DFT-HSE06 run on alpha-quartz SiO2 [P3_221], complex of Zr on the Si site and the O vacancy, charge -1, spin 1/2, about C1 symmetry, nucleus: O with 2 Si at 1.60 to 1.68 Å, 3.91 Å from the atom with the most spin finished: smallest-magnitude principal value of the ¹⁷O hyperfine tensor = -3.23 MHz, ¹⁷O principal hyperfine coupling constant (middle by magnitude) = -3.88 MHz, largest-magnitude principal value of the ¹⁷O hyperfine tensor = -9.28 MHz, core correction A1c to the ¹⁷O Fermi-contact hyperfine coupling = 1.06 MHz
DFT-HSE06 run on monoclinic HfO2, complex of Si on the Hf site and the O vacancy, charge +1, spin 1/2, on the O site with 3 Hf at a mean 2.08 Å, about C1 symmetry, nucleus: O with 3 Hf at 2.04 to 2.11 Å, 3.53 Å from the atom with the most spin (remark: this charge is never the stable one) finished: smallest-magnitude principal value of the ¹⁷O hyperfine tensor = -9.58 MHz, ¹⁷O principal hyperfine coupling constant (middle by magnitude) = -9.82 MHz, largest-magnitude principal value of the ¹⁷O hyperfine tensor = -21.6 MHz, core correction A1c to the ¹⁷O Fermi-contact hyperfine coupling = 2.78 MHz